Simulation summary

α-cristobalite SiO2(101) with single silanols (one OH per surface Si) at 4.9 per nm², reaction O-Hf(NEt2)3* + H2S → O-Hf(NEt2)2(SH)* + HNEt2 (co-reactant's ligand exchange; following O-H* + Hf(NEt2)4 → O-Hf(NEt2)3* + HNEt2; the grafted Hf is bonded to one O and one OH of the surface), A = 1.63 nm² per surface cell by transition-state theory on RPBE//r2SCAN+rVV10 (remark: r2SCAN+rVV10 missed its lab check on barriers; a higher saddle may lie on the way; a lower path may exist) -> log10 of the rate of crossing the barrier in s⁻¹ (from the gas at 1 Torr, per free site, 100 °C) -8.3, log10 of the rate of crossing the barrier in s⁻¹ (from the gas at 1 Torr, per free site, 200 °C) -6.0, log10 of the rate of crossing the barrier in s⁻¹ (from the gas at 1 Torr, per free site, 300 °C) -4.4, log10 of the rate of crossing the barrier in s⁻¹ (from the gas at 1 Torr, per free site, 400 °C) -3.3
Si(100) 2×1 with both atoms of every dimer bearing one H, etch step H2O2(g) → H2O (near the surface, with no covalent bond to it) + O (on the site's own Si and its neighbour Si), with the surface's Si-Si (the named bond) parted (the first reaction of H2O2 near the Si-Si dimer bond of (*Ge)(*Si)(*SiH)SiH; Ge in place of one of the site's Si neighbours), surface area of 1.18 nm² per cell by transition-state theory on HSE06-D3(BJ)//r2SCAN+rVV10 (remark: r2SCAN+rVV10 missed its lab check on barriers; another bond may react more easily) -> log10 of the rate of crossing the barrier in s⁻¹ (from the gas at 1 Torr, per free site, 25 °C) -13.2, log10 of the rate of crossing the barrier in s⁻¹ (from the gas at 1 Torr, per free site, 250 °C) -6.4, log10 of the rate of crossing the barrier in s⁻¹ (from the gas at 1 Torr, per free site, 600 °C) -2.6, log10 of the rate constant of crossing the barrier in s⁻¹ (from the adsorbed state, 25 °C) -6.1, log10 of the rate constant of crossing the barrier in s⁻¹ (from the adsorbed state, 250 °C) 1.7